Computed values

r²SCAN on HSE06 geometries gives a nearest-neighbor Ta_Zr–Ga_Zr pair in monoclinic ZrO2 (charge -1, spin 1/2, about C1 symmetry, nucleus: O with 3 Zr at 2.14 to 2.25 Å and 1 Ta at 2.22 Å, 2.22 Å from the atom with the most spin) (remark: in a test radical the isotropic part was over 25% off the all-electron value) an a_iso(¹⁷O) of 0.19 MHz and an anisotropic ¹⁷O hyperfine coupling constant b (A∥ = a + 2b) of -2.03 MHz.

HSE predicts that a nearest-neighbor S_O–Nb_Hf pair in m-HfO2 (charge -1, spin 1, on the O site with 3 Hf at a mean 2.08 Å, about C1 symmetry, nucleus: O with 3 Hf at 2.12 to 2.23 Å and 1 Nb at 2.17 Å, 2.17 Å from the atom with the most spin) (remark: the sign means little, as η is near 1) has a CQ(¹⁷O) of -0.52 MHz and a quadrupolar asymmetry parameter ηQ of 0.91.

transition-state theory on HSE06-D3(BJ)//r²SCAN+rVV10 predicts that the reaction O-H* + O-TaCl4* → (O)2TaCl3* + HCl (later ligand exchange; following O-H* + TaCl5 → O-TaCl4* + HCl; the grafted Ta is bonded to one O and one OH of the surface) on amorphous InGaZnO4 with 6.9 OH per nm² (1.16 nm² cell) (remark: r2SCAN+rVV10 missed its lab check on barriers; a lower path may exist; one patch of a glass that a learned potential made; the products lie above the transition state) has a log₁₀[k(100 °C)/s⁻¹] for the barrier-crossing step of 4.2, a log₁₀[k(200 °C)/s⁻¹] for the barrier-crossing step of 6.1, a log₁₀[k(300 °C)/s⁻¹] for the barrier-crossing step of 7.4 and a log₁₀[k(400 °C)/s⁻¹] for the barrier-crossing step of 8.3.

DD-PBE0 on HSE06 geometries gives a nearest-neighbor O_C–Mg_Si pair in 4H-SiC (4H polytype, charge +1, spin 1/2, on the hexagonal site of C and the quasi-cubic site of Si, about C1 symmetry, nucleus: Si with 4 C at 1.86 to 1.90 Å, 1.86 Å from the atom with the most spin) a spin density integrated over the atom's Voronoi cell of 0.008 electrons.

HSE predicts that tetragonal P42/nmc HfO2 with Y and P substituting 6.25% and 6.25% of the cations, respectively (fully relaxed Hf28Y2P2O64 supercell, one special quasi-random structure) (remark: not checked against measurements; the tetragonal cell is distorted, and is tetragonal only on average) has a one third of the trace of the optical dielectric tensor of 4.27.

RPBE on rescaled r²SCAN geometries predicts that interstitial N in Ag [Fm-3m] (under 1 bar of N2, if no compound forms) (remark: the same calculation in r2SCAN missed its lab check on heats of solution) has a log10 of the nitrogen solubility (atoms per host atom) at 100 °C of -51.5, a log10 of the nitrogen solubility (atoms per host atom) at 400 °C of -30.4 and a log10 of the nitrogen solubility (atoms per host atom) at 800 °C of -20.5.

r²SCAN+rVV10 predicts that wurtzite Al0.75Sc0.25N co-doped with Ca (2.08% of cation sites) and Si (2.08% of cation sites) (zero pressure, single Al34Sc12SiCaN48 SQS realization, uniform (no nucleation or domain walls) switching through the layered hexagonal structure) has a volume per cation site at the transition state of 21.57 Å^3, an axial ratio c/a of the saddle-point configuration of 1.290 and a computed Eg (at the transition state) of 2.4 eV.

rev-vdW-DF2 gives the loss of one H atom from adsorbed Ir(CH2CHCH2)(CO)3 to the Ir(111) surface, leaving Ir(CH2CHCH)(CO)3* and H*, at a CH2CHCH2 precoverage of 3.1 per nm² (surface cell area 1.61 nm²) (remark: the barrier may be far too high, as the path may not begin at the reactant's lowest pose) a breaking C-H bond distance at the TS of 1.47 angstrom, a modulus of the imaginary harmonic frequency of the transition structure on a rigid slab of 641 cm^-1, a net adsorbate charge at the transition state from Bader analysis of -0.63 e and a zero-point vibrational energy correction to the forward reaction barrier of -0.16 eV.

r²SCAN gives diffusion of the interstitial O along the coincidence interface of Al-terminated θ-CuAl2(001) with Ta-terminated WC-type TaN(0001) (3:15 surface unit cells, twist angle 15°, in-plane strain in TaN of 0.1% and -3.7%) (remark: this method missed its lab check; an idealized interface) a ΔE_seg (reference: same defect in bulk CuAl2, negative = segregation favored) of -0.76 eV.

ωB97X-D3(BJ) gives the reactant complex of the gas-phase ligand exchange Co(tmeda)Cl2 + SiH2Cl2 → CoH(tmeda)Cl + SiHCl3 (quartet; tmeda: tetramethylethylenediamine) a d(Si–Cl) for the bond formed by the reaction of 3.17 angstrom and a Mayer bond order of the Si–Cl bond formed in the reaction of 0.11.

r²SCAN+rVV10 predicts that cadmium-doped zinc blende ZnS, 4.17 at.% on the cation sublattice (fully relaxed Zn46Cd2S48 supercell, one special quasi-random structure) has an average Bader charge of Zn of 0.97 e, an average Bader charge of Cd of 0.92 e and an average Bader charge of S of -0.96 e.

HSE06-D3(BJ)//r²SCAN+rVV10 predicts that the reaction (O)2SiHCl* + H2O → (O)2SiH(OH)* + HCl (co-reactant's ligand exchange; following O-H* + SiHCl3 → O-SiHCl2* + HCl and then O-H* + O-SiHCl2* → (O)2SiHCl* + HCl; the grafted Si is bonded to two O of the surface) on a-SiO2 (4.1 OH/nm²) (1.45 nm² supercell) (remark: one patch of a glass that a learned potential made) has a computed thin-slab Eg including surface states prior to reaction of 7.57 eV, a vacuum-aligned highest occupied eigenvalue of the initial slab of -9.47 eV, a vacuum-aligned lowest empty level of the slab before the surface reaction of -1.89 eV, a computed thin-slab band gap including surface states after the reaction and removal of any gaseous product of 7.53 eV, an E_HOMO (slab, vs. vacuum, after reaction, any gas product removed) of -9.35 eV and a slab LUMO energy relative to vacuum after the reaction step (any gaseous product removed) of -1.82 eV.

rev-vdW-DF2 predicts that a bilayer of α-In2Se3-type Al2Se3 (fourfold side down) in AbBcA CbBaC stacking (bottom-up stacking notation, uppercase anions) (remark: not checked against measurements; rough, as the gap is nearly or fully closed) has a valence band edge referenced to the upper vacuum level of -6.630 eV and a conduction-band minimum (CBM) measured from the upper-surface vacuum level of -6.545 eV.

LAK on r²SCAN geometries gives an O atom (bonded to 1 In, 1 Ga and 2 Zn; 3.67 Å from the defect) at an O vacancy holding one H (charge +1; as H on metal; the missing O was bonded to 1 Ga and 2 Zn; nearest metals Ga at 1.8 Å, Zn at 2.1 Å, Zn at 2.8 Å, Zn at 3.2 Å and Zn at 3.3 Å) in amorphous oxide with a metal composition of In:Ga:Zn = 1:1:4 (remark: such values missed their lab check; a learned potential made the glass) an oxygen-17 quadrupolar coupling C_Q of 2.60 MHz.

PBEsol ΔSCF on r²SCAN+rVV10 geometries gives a C atom (in C8H19O3Ti; bonded to O and 3 C; one of 2 alike) of the adsorbed product of the step O-Ti(OtBu)3* + H2O → O-Ti(OH)(OtBu)2* + tBuOH (earlier: Ti(OtBu)4 binds at O-H and loses OtBu as tBuOH) on hydroxylated anatase TiO2(001) surface (4.7 terminal OH/nm²) (coverage = 0.78/nm2) (remark: not checked against measurements; the real surface's full reconstruction is left out; the product may have lower forms) a core-level C 1s binding-energy shift (relative to C bonded to O and 3 C in gaseous Ti(OtBu)4) of 0.16 eV.

PBE0-D3(BJ) on r²SCAN+rVV10 geometries predicts that the reaction In-O + HBr → In-Br + H-O of one molecule with one In-O bond in In2O3 in non-crystalline form (for one 2.06 Å In–O bond chosen for its low-energy transition state, attacked In coordinated by 5 O, leaving O by 3 In, In–O–In angles 119° and 122° to that bond) (remark: a learned potential made the glass) has a computed supercell bandgap at the Γ point prior to insertion of the molecule of 2.79 eV.